First-principles data

| Crystal | System | Theory | Remark | Arrhenius activation energy referenced to the adsorbed state at 250 °C [eV] | log10 of the rate constant from the adsorbed state in s⁻¹ at 250 °C | log10 of the rate constant of the reverse reaction in s⁻¹ at 250 °C | Arrhenius desorption energy E_des of the gaseous product, T = 250 °C [eV] | log10(k_des/s⁻¹) of the gaseous product at 250 °C | Base-10 logarithm of the reactive sticking coefficient, 250 °C |
|---|---|---|---|---|---|---|---|---|---|
| a-SiO₂ with a surface OH coverage of 4.1 per nm² | reaction O-H* + Hf(OtBu)4 → O-Hf(OtBu)3* + tBuOH (Hf(OtBu)4 = tetrakis(tert-butoxo)hafnium) at a full inhibitor layer of (dimethylamino)trimethylsilane (bound by SiMe3(NMe2) + H* → SiC3H9* + C2H7N; 2.8 per nm²), less one molecule per cell,, lateral cell area 1.45 nm², under 10 Pa of gas | transition-state theory on rev-vdW-DF2//r2SCAN+rVV10 | not checked against measurements; one patch of a glass that a learned potential made; the slab has a lower form; with estimated vibrations | 0.73 | 3.8 | 7.1 | 0.40 | 11.5 | -10.3 |